SiF4 on clean NiAl(110), non-dissociative adsorption, θ = 1.08 nm⁻² by rev-vdW-DF2 (remark: partly dissociated, with a bond stretched by over 18%) => shortest bond from adsorbate Si to surface Ni 2.22 Å
SiF2I adsorbed on Ni/Si-terminated NiSi(111) by rev-vdW-DF2 => shortest Si–Ni bond length between adsorbate and surface 2.18 Å, shortest I–Si bond length between adsorbate and surface 2.69 Å, F–Si bond distance in the adsorbate 1.61 Å, Si–I bond distance in the adsorbate 2.73 Å